First-principles data

PBE run on LiCa4B3N6 (Im-3m) finished: theoretical density = 2.60 g/cm^3, energy relative to competing phases = -33 meV/atom, E_coh = 5.41 eV per atom [measured: density = 2.626 g/cm³ (cubic, X-ray density)]
r2SCAN run on Ac2Ti3O9 (P4/mmm) (remark: the crystal is unstable) finished: driving force (−ΔE) for reaction with solid Si = 1.25 eV per Si atom
r²SCAN+rVV10 run on KRh3Ge2Sb (I4/mmm), no spin finished: atomic volume = 21.9 Å³ per atom
r2SCAN run on Rb2CoH5 (P4/mmm) finished: theoretical density = 3.03 g/cm^3, E_coh = 2.41 eV per atom